DFT results

## hexagonal MnNiGe
time-dependent r²SCAN results
energy loss at the strongest EEL peak by time-dependent density functional theory: 20.5 eV

## orthorhombic CuNiS2 (Cmc2_1)
time-dependent r²SCAN results
energy loss at the strongest EEL peak by time-dependent density functional theory: 21.7 eV

## AuCrS2 (R-3m)
time-dependent r²SCAN results
energy loss at the strongest EEL peak by time-dependent density functional theory: 21.9 eV

## orthorhombic Mo3Mn3B8 (Pmm2)
time-dependent r²SCAN results
energy loss at the strongest EEL peak by time-dependent density functional theory: 25.7 eV

## monoclinic Na2US3 (C2/m)
time-dependent r²SCAN results
energy loss at the strongest EEL peak by time-dependent density functional theory: 16.9 eV

## orthorhombic MnIr6Ga5 (Immm)
time-dependent r²SCAN results
energy loss at the strongest EEL peak by time-dependent density functional theory: 25.1 eV

## hexagonal CaGaSn (P6_3/mmc)
time-dependent r²SCAN results
energy loss at the strongest EEL peak by time-dependent density functional theory: 13.1 eV

## hexagonal URuSb (P-62m)
time-dependent r²SCAN results
energy loss at the strongest EEL peak by time-dependent density functional theory: 17.8 eV